First-principles data

We ran r²SCAN+rVV10 on the reaction N(surface) + 3/2 Cl2(g) → 3 Cl(surface) + 1/2 N2(g) on rearranged form of bare β-Si3N4(0001), after replacing 4.0 N per nm² by 3 Cl each (1.50 nm² cell) (remark: not checked against measurements; a rebuilt layer, which a real surface needn't reach; its edge-sharing tetrahedra may be unusually reactive) and found that its integral reaction energy at this coverage, averaged from zero coverage is -5.69 eV. When the reaction H(g) → H(surface) on Al(100) + 18.9 H/nm² (adsorbed on the bare surface) (periodic surface cell, 1.27 nm² in area) is calculated with RPBE//r²SCAN+rVV10 (remark: r2SCAN+rVV10 missed its lab check), the integral reaction energy at this coverage, averaged from zero coverage is -2.13 eV. We ran rev-vdW-DF2//r²SCAN+rVV10 on the reaction HF(g) → HF(surface, split or whole) on GaN(0001) surface precovered with 3/4 ML OH and 1/4 ML H2O atop Ga, with 5.7 HF per nm² then adsorbed (periodic surface cell, 1.05 nm² in area) (remark: not checked against measurements; a rebuilt layer, which a real surface needn't reach; the polar slab has an unscreened field; the starting surface has a lower form) and found that its integral reaction energy at this coverage, averaged from zero coverage is -0.91 eV and its mean ΔE_rxn from 3.8 nm⁻² up to this coverage is -0.86 eV. When the reaction N(surface) + 3/2 Cl2(g) → 3 Cl(surface) + 1/2 N2(g) on initially bare AlN(10-10), after replacing 4.3 N per nm² by 3 Cl each (periodic surface cell, 0.93 nm² in area) is calculated with HSE06//r²SCAN+rVV10 (remark: not checked against measurements; a rebuilt layer, which a real surface needn't reach), the integral reaction energy at this coverage, averaged from zero coverage is -5.03 eV. We ran RPBE//r²SCAN+rVV10 on the reaction HCl(g) → HCl(surface, split or whole) on clean p(2×2)-reconstructed Si(100) surface with asymmetric (buckled) dimers after uptake of 5.1 HCl/nm² (periodic surface cell, 1.18 nm² in area) (remark: r2SCAN+rVV10 missed its lab check on metals; a rebuilt layer, which a real surface needn't reach) and found that its integral reaction energy at this coverage, averaged from zero coverage is -1.68 eV and its mean ΔE_rxn from 3.4 nm⁻² up to this coverage is -0.26 eV. We ran (RPA+rSE)@PBEsol//r²SCAN+rVV10 on the reaction O(surface) + 2 HCl(g) → 2 Cl(surface) + H2O(g) on initially bare α-quartz SiO2(0001), closed by siloxane bridges, after replacing 1.4 O per nm² by 2 Cl each (1.44 nm² cell) (remark: not checked against measurements; a rebuilt layer, which a real surface needn't reach) and found that its integral reaction energy at this coverage, averaged from zero coverage is 0.41 eV. We ran r²SCAN+rVV10 on the reaction Cl(g) → Cl(surface) on initially unpassivated GaAs(110) with chlorine adsorbed to an areal density of 8.9 atoms/nm² (periodic surface cell, 1.35 nm² in area) (remark: this method missed its lab check on metals; a rebuilt layer, which a real surface needn't reach) and found that its integral reaction energy at this coverage, averaged from zero coverage is -3.10 eV. When the reaction F(g) → F(surface) on Ru(0001)-(2×2)-O (0.25 ML, hcp sites) after adsorption of 23.8 F/nm² (periodic surface cell, 1.01 nm² in area) is calculated with r²SCAN+rVV10 (remark: this method missed its lab check; a rebuilt layer, which a real surface needn't reach), the integral reaction energy at this coverage, averaged from zero coverage is -3.46 eV. When the reaction O(surface) + 2 HF(g) → 2 F(surface) + H2O(g) on initially bare α-MoO3(010), after replacing 7.0 O per nm² by 2 F each (1.29 nm² cell) is calculated with rev-vdW-DF2//r²SCAN+rVV10 (remark: not checked against measurements; a rebuilt layer, which a real surface needn't reach; the slab may be too thin), the integral reaction energy at this coverage, averaged from zero coverage is -0.39 eV and the mean ΔE_rxn from 5.4 nm⁻² up to this coverage is -0.51 eV. When the reaction HBr(g) → Br(surface) + 1/2 H2(g) on Cu(100) + 3.9 Br/nm² (adsorbed on the bare surface) (periodic surface cell, 1.01 nm² in area) is calculated with rev-vdW-DF2//r²SCAN+rVV10 (remark: r2SCAN+rVV10 missed its lab check), the integral reaction energy at this coverage, averaged from zero coverage is -1.57 eV. We ran rev-vdW-DF2//r²SCAN+rVV10 on the reaction N(surface) + H2O(g) + 1/2 H2(g) → O(surface) + NH3(g) on initially bare TiN(100) with 8.4 × 10¹⁴ N cm⁻² replaced by O (periodic surface cell, 0.71 nm² in area) (remark: not checked against measurements) and found that its integral reaction energy at this coverage, averaged from zero coverage is -0.28 eV and its mean ΔE_rxn from 5.6 nm⁻² up to this coverage is 0.03 eV. When the reaction O(g) → O(surface) on H-terminated Si0.5Ge0.5(100)-(2×1) (one H per dimer atom) after adsorption of 6.5 O atoms/nm² (periodic surface cell, 1.23 nm² in area) is calculated with HSE06//r²SCAN+rVV10 (remark: r2SCAN+rVV10 missed its lab check on metals; a rebuilt layer, which a real surface needn't reach; one random arrangement of the alloy), the integral reaction energy at this coverage, averaged from zero coverage is -6.35 eV. When the reaction HBr(g) → HBr(surface, split or whole) on initially bare InP(110), after adsorbing 0.7 HBr per nm² (1.47 nm² cell) is calculated with RPA@PBEsol//r²SCAN+rVV10 (remark: r2SCAN+rVV10 missed its lab check on metals), the integral reaction energy at this coverage, averaged from zero coverage is -1.55 eV. When the reaction OH(surface) + 1/2 Cl2(g) → Cl(surface) + 1/2 O2(g) + 1/2 H2(g) on hydroxyl-terminated anatase-phase TiO2(001) carrying 4.7 singly coordinated OH groups per nm², after 4.7 OH groups per nm² were each replaced by one Cl (periodic surface cell, 1.28 nm² in area) is calculated with r²SCAN+rVV10 (remark: not checked against measurements), the integral reaction energy at this coverage, averaged from zero coverage is 1.52 eV. We ran rev-vdW-DF2//r²SCAN+rVV10 on the reaction HCl(g) → Cl(surface) + 1/2 H2(g) on originally adsorbate-free NiSi(010) (space group setting Pnma, shortest cell edge b) after an uptake of 14.2 Cl atoms/nm² (periodic surface cell, 1.13 nm² in area) (remark: not checked against measurements; a rebuilt layer, which a real surface needn't reach; the starting surface has a lower form) and found that its integral reaction energy at this coverage, averaged from zero coverage is -0.81 eV. We ran rev-vdW-DF2//r²SCAN+rVV10 on the reaction 1/2 N2(g) → N(surface) on Mo(110) + 4.8 N/nm² (adsorbed on the bare surface) (periodic surface cell, 0.84 nm² in area) (remark: r2SCAN+rVV10 missed its lab check) and found that its integral reaction energy at this coverage, averaged from zero coverage is -1.87 eV and its mean ΔE_rxn from 3.6 nm⁻² up to this coverage is -1.85 eV.